zircon-type HfSiO₄, Y_Hf–V_O, charge 0, spin 1/2, about Cs symmetry, nucleus: Si with 3 O at 1.61 to 1.62 Å, with the most spin / PBEsol on HSE06 geometries (remark: this charge is never the stable one) / Voronoi atomic spin population ρ: 0.515 electrons